r2SCAN meta-GGA run on GdAg4Cd (110) (space group F-43m, no. 216) finished: WF = 4.0 eV
r2SCAN meta-GGA run on YRh3Si2 (011) (space group Imma, no. 74) finished: WF = 3.1 eV
r2SCAN meta-GGA run on YPdAu2 (100) (space group Pmmn, no. 59) finished: WF = 4.0 eV
r2SCAN+rVV10 run on Hg2In5Te2 (010) (space group Cmce, no. 64) finished: WF = 4.0 eV